First-principles data

Ba3ScTi2O8 (barium scandium titanium oxide) (P-3m1) by r2SCAN+U → Bader volume averaged over Ba sites 23.8 Å³, Bader volume averaged over Sc sites 8.7 Å³, Bader volume averaged over Ti sites 8.5 Å³, Bader volume averaged over O sites 15.7 Å³
YNiO3 (yttrium nickel oxide) (P63cm) by r2SCAN+U → Bader volume averaged over Y sites 11.8 Å³, Bader volume averaged over Ni sites 9.5 Å³, Bader volume averaged over O sites 13.1 Å³
KAgZnCl4 (P21/m) by r2SCAN+rVV10 → Bader volume averaged over K sites 21.2 Å³, Bader volume averaged over Ag sites 20.1 Å³, Bader volume averaged over Zn sites 11.6 Å³, Bader volume averaged over Cl sites 30.1 Å³
La3RhPd2In2Sn (Amm2) by r2SCAN meta-GGA → Bader volume averaged over La sites 22.7 Å³, Bader volume averaged over Rh sites 22.6 Å³, Bader volume averaged over Pd sites 25.9 Å³, Bader volume averaged over In sites 23.6 Å³, Bader volume averaged over Sn sites 25.0 Å³
Y-Pt-Zn-Sn compound Y2Pt3ZnSn4 (P-4m2) by r2SCAN meta-GGA → Bader volume averaged over Y sites 17.2 Å³, Bader volume averaged over Pt sites 26.8 Å³, Bader volume averaged over Zn sites 15.7 Å³, Bader volume averaged over Sn sites 21.2 Å³
Sr2PtZn3Ga4 (P-4m2) by r2SCAN meta-GGA → Bader volume averaged over Sr sites 18.8 Å³, Bader volume averaged over Pt sites 26.1 Å³, Bader volume averaged over Zn sites 18.8 Å³, Bader volume averaged over Ga sites 20.2 Å³
Ra4CeMn3O12 (R-3m) by r2SCAN+U → Bader volume averaged over Ra sites 25.4 Å³, Bader volume averaged over Ce sites 14.9 Å³, Bader volume averaged over Mn sites 6.7 Å³, Bader volume averaged over O sites 13.0 Å³
Lu5Ge3O (P63/mcm) by r2SCAN meta-GGA → Bader volume averaged over Lu sites 15.1 Å³, Bader volume averaged over Ge sites 29.3 Å³, Bader volume averaged over O sites 12.8 Å³
BaGa2O3S (Imm2) by r2SCAN meta-GGA → Bader volume averaged over Ba sites 25.1 Å³, Bader volume averaged over Ga sites 9.7 Å³, Bader volume averaged over O sites 16.5 Å³, Bader volume averaged over S sites 28.3 Å³
Cu9SbAs2S12 (I-42m) by r2SCAN meta-GGA → Bader volume averaged over Cu sites 13.5 Å³, Bader volume averaged over Sb sites 19.9 Å³, Bader volume averaged over As sites 15.9 Å³, Bader volume averaged over S sites 22.7 Å³
BaZnAm2O5 (I4/mcm) by r2SCAN meta-GGA → Bader volume averaged over Ba sites 22.1 Å³, Bader volume averaged over Zn sites 10.4 Å³, Bader volume averaged over Am sites 16.8 Å³, Bader volume averaged over O sites 12.9 Å³
Ti-Fe-Co compound Ti2FeCo3 (R-3m) by r2SCAN meta-GGA → Bader volume averaged over Ti sites 10.5 Å³, Bader volume averaged over Fe sites 13.3 Å³, Bader volume averaged over Co sites 13.9 Å³
BaCu2SnSe4 (barium copper tin selenide) (Ama2) by r2SCAN+rVV10 → Bader volume averaged over Ba sites 27.1 Å³, Bader volume averaged over Cu sites 15.2 Å³, Bader volume averaged over Sn sites 21.6 Å³, Bader volume averaged over Se sites 32.1 Å³
Hf-V-Co compound Hf2VCo3 (R-3m) by r2SCAN meta-GGA → Bader volume averaged over Hf sites 13.6 Å³, Bader volume averaged over V sites 11.1 Å³, Bader volume averaged over Co sites 14.8 Å³
Cd3PI2Cl (Pm) by r2SCAN+rVV10 → Bader volume averaged over Cd sites 23.0 Å³, Bader volume averaged over P sites 30.2 Å³, Bader volume averaged over I sites 49.1 Å³, Bader volume averaged over Cl sites 34.6 Å³
CaIn2CrF6 (calcium indium chromium fluoride) (Pmmn) by r2SCAN+U → Bader volume averaged over Ca sites 11.7 Å³, Bader volume averaged over In sites 27.7 Å³, Bader volume averaged over Cr sites 11.2 Å³, Bader volume averaged over F sites 14.8 Å³
Ba2Co2Ge2C (P-1) by r2SCAN meta-GGA → Bader volume averaged over Ba sites 27.5 Å³, Bader volume averaged over Co sites 15.6 Å³, Bader volume averaged over Ge sites 25.6 Å³, Bader volume averaged over C sites 14.2 Å³
CuMnP2Se6 (C2) by r2SCAN+rVV10 → Bader volume averaged over Cu sites 12.6 Å³, Bader volume averaged over Mn sites 12.1 Å³, Bader volume averaged over P sites 14.5 Å³, Bader volume averaged over Se sites 28.8 Å³
Rb6Si2O7 (P21/c) by r2SCAN meta-GGA → Bader volume averaged over Rb sites 25.4 Å³, Bader volume averaged over Si sites 2.9 Å³, Bader volume averaged over O sites 18.1 Å³
Tl2NpCl4F2 (C2/m) by r2SCAN+rVV10 → Bader volume averaged over Tl sites 29.8 Å³, Bader volume averaged over Np sites 17.7 Å³, Bader volume averaged over Cl sites 29.0 Å³, Bader volume averaged over F sites 16.1 Å³
C5H5BO4 (P21/c) by r2SCAN+rVV10 → Bader volume averaged over C sites 10.1 Å³, Bader volume averaged over H sites 4.0 Å³, Bader volume averaged over B sites 1.9 Å³, Bader volume averaged over O sites 16.8 Å³
ternary skutterudite Rh2Ge3S3 (R-3) by r2SCAN meta-GGA → Bader volume averaged over Rh sites 17.1 Å³, Bader volume averaged over Ge sites 15.8 Å³, Bader volume averaged over S sites 20.3 Å³
Cu2AuAl (P4/mmm) by r2SCAN meta-GGA → Bader volume averaged over Cu sites 12.7 Å³, Bader volume averaged over Au sites 21.7 Å³, Bader volume averaged over Al sites 7.5 Å³
Bi2(SO4)3 (R-3c) by r2SCAN meta-GGA → Bader volume averaged over Bi sites 18.0 Å³, Bader volume averaged over S sites 3.6 Å³, Bader volume averaged over O sites 17.6 Å³